1. Zr5TiNbBi in Amm2: PET-OMat-S (machine-learned potential) (remark: doubtful: it relaxed to a cell whose proportions differ from the given one's by over 8%) incompressibility 95 GPa
2. (001)-oriented FeAs4 surface in C2/m, slab thickness = 9.3 Å: rev-vdW-DF2 (remark: doubtful: it includes the strain energy of another functional's geometry) surface energy per unit area 1.30 J/m2
3. RuCo4Rh4 in Cm: DFT-r2SCAN electronic density of states near the Fermi level (within about 0.4 eV) 1.193 states/eV per atom, near-EF spin polarization -18.61 %, highest spin magnetic moment among all atomic sites 2.012 Bohr magnetons
4. HfTi3N in Pmn21: DFT-PBEsol electronic density of states near the Fermi level (within about 0.4 eV) 0.838 states/eV per atom
5. MgHf5N6 in C2/m: DFT-r2SCAN theoretical band gap 0.00 eV
6. SrAgTaS4 in P2_1/m: DFT-PBEsol mean atomic volume 24.2 Å³ per atom
7. Cd3Zn3S4Se2 in Cm: DFT-HSE06 theoretical band gap 2.09 eV
8. ZrNi6Ge6 in P-31m: BEEF-vdW electronic density of states near the Fermi level (within about 0.4 eV) 0.622 states/eV per atom
9. ZrRuFeSn in F-43m: DFT (LDA) theoretical energy separation between the highest filled and lowest empty states 0.000 eV
10. GeSb2SeTe3 in Pm, 2D slab, 1L: rev-vdW-DF2 (remark: doubtful) IP 5.51 eV
11. Hf8C3N4 in C2/m, Sn substituting for Hf (next to 1 C and 4 N), 1 in 16: HISS electronic density of states near the Fermi level (within about 0.4 eV) 0.204 states/eV per atom
12. monoclinic Ba2BiTaO6, As_Bi center, site fraction 1/4: PET-MAD-S 1.6 (machine-learned potential) ΔE_sub -0.06 eV
13. Sc4In3AlN8 in Pmm2, Vac_In[0] center (site 2 of 2), 32-atom simulation cell: DFT-PBEsol theoretical maximum gap around the Fermi energy 0.538 eV, theoretical energy separation between the highest filled and lowest empty states 0.000 eV
14. Sc3Sb2Te in P63/mmc, neutral Te interstitial, 48-atom cell: DFT-HSE06 electronic density of states near the Fermi level (within about 0.4 eV) 0.318 states/eV per atom
15. Ga4N3As in Pmn2_1: DFT-r2SCAN (remark: doubtful) electronic density of states near the Fermi level (within about 0.4 eV) 0.082 states/eV per atom
16. MnAsSe4, Se_As[0] center in a sheet, 36-atom simulation cell: DFT-HSE06 work function Φ 5.53 eV
17. In4Al7GeAs10Sb2 in Pm, near configuration: DFT-r2SCAN theoretical energy separation between the highest filled and lowest empty states 0.000 eV
18. HfZr3Ti4N4 in Pm, Vac_N[0] center (next to 5 Ti and 1 Zr), supercell size: 24 atoms, reference: pure elements: DFT-HSE06 (remark: doubtful: it includes the strain energy of another functional's geometry) ΔEf 4.03 eV
19. MoAl2 in Cmcm: PET-MAD-S 1.6 (machine-learned potential) G_Hill 118.6 GPa, Young's modulus (Voigt–Reuss–Hill average) 280.0 GPa, isotropic Poisson ratio (VRH) 0.181, longitudinal sound speed in the polycrystalline material 7.423 km/s, transverse sound velocity vt of the polycrystalline aggregate 4.634 km/s, Debye characteristic temperature from elastic data 616.0 K
20. Fe2GaAl in Fm-3m: DFT-PBEsol a 5.696 Å
21. (100)-oriented Ru2CuAl3 surface in P4/nmm, slab thickness = 10.6 Å: DFT-HSE06 (remark: doubtful) electronic density of states near the Fermi level (within about 0.2 eV) 0.284 states/eV per atom
22. Nb2Pt, (101) slab, around 12 angstroms thick, outermost niobium swapped out for tantalum: DFT-HSE06 work function Φ 4.54 eV
23. (110)-oriented Mn4FeNi5 surface in C2/m, slab thickness = 7.7 Å: MACE-MPA-0 (machine-learned potential) surface energy per unit area 1.97 J/m2
24. MnNi2 in I41/amd, (001) surface, 10.8 Å film: DFT-HSE06 electronic density of states near the Fermi level (within about 0.2 eV) 0.200 states/eV per atom, near-EF spin polarization 11.31 %, highest spin magnetic moment among all atomic sites 4.124 Bohr magnetons
25. wurtzite InAs in P63mc, Si substituting for As, 6.25% Si: DFT-r2SCAN (remark: doubtful) cell spin magnetic moment 0.250 Bohr magnetons, highest spin magnetic moment among all atomic sites 0.037 Bohr magnetons
26. Pd5Au2Cu in Pbam: r2SCAN+rVV10 electronic density of states near the Fermi level (within about 0.4 eV) 0.971 states/eV per atom
27. WMoSeTe3 in Pm, Bi_Te center (site 3 of 6), with 16.7% bismuth: DFT (LDA) electronic density of states near the Fermi level (within about 0.4 eV) 0.449 states/eV per atom
28. Pd2AgCuIn in R3m: DFT-HSE06 theoretical band gap 0.00 eV
29. Mg4SeTe3 in R3m, As_Se center, site fraction 1/4: DFT-r2SCAN a 4.496 Å, c 43.65 Å, mean dopant-site bond length (CN = 4) 2.677 Å, change in cell volume per atom 0.334 %
30. La2Al2PbGe3 in P3m1: SevenNet-0 (machine-learned potential) G_Hill 8.67 GPa, Young's modulus (Voigt–Reuss–Hill average) 24.62 GPa, ω_max(Γ) of the simulation cell 235.3 1/cm, mixing energy relative to LaAlGe2 and LaAlPb2 in the P-3m1 structure 29.01 meV atom⁻¹, isotropic Poisson ratio (VRH) 0.420, longitudinal sound speed in the polycrystalline material 3.205 km/s
31. HfW3N2 in P4mm, Bi_W center (site 3 of 3), with 16.7% bismuth: optB88-vdW electronic density of states near the Fermi level (within about 0.4 eV) 0.418 states/eV per atom
32. SnGe3Si10 in Cm, neutral Sn-on-Ge antisite (site 2 of 3), 28-atom cell, from the pure elements: PET-MAD-S 1.6 (machine-learned potential) ΔEf 0.44 eV